With TM, we obtain for ordered Mg1.5Zn0.5Au in Cmmm (uniaxial ε_[010] = -3%, ε⊥ = 0) a calculated VBM–CBM gap of 0.00 eV. With DFT (PBEsol), we obtain for PuGa3 in Pm-3m a bulk elastic modulus of 88 GPa.